According to DFT-HSE06, a (100) film of MgSnN2 (about 9 Å thick ({10-10} on the underlying hexagonal axes), with Pb for the outermost Sn) has a computed energy gap of 0.6 eV.
According to HISS, MnBiS2 in C2/m has a computed energy gap of 0.0 eV.
At the DFT-PBEsol level, Ce₃Rh₂ in R3̄, rhombohedral shows a computed energy gap of 0.0 eV.
According to DFT (LDA), the (100) face of Au₂Cu₂Sn in P4/mbm, tetragonal (13.8 Å film) has a computed energy gap of 0.0 eV.
At the DFT-PBEsol level, the (001) face of CoCr₂Se₄ in C2/m, monoclinic (5.4 Å film) shows a computed energy gap of 0.0 eV.
According to DFT-r2SCAN, Ca₃Pd₄Bi₂ in C2/m, monoclinic has a computed energy gap of 0.0 eV.
According to DFT-PBEsol, the (100) face of Ni₃Sb in I4/mmm, tetragonal (5.5 Å film) has a computed energy gap of 0.0 eV.
According to DFT-HSE06, a (010) surface slab of IrRh₂In₃ (about 13 Å thick ({110} on the underlying cubic axes), with Zn for the outermost In) has a computed energy gap of 0.0 eV.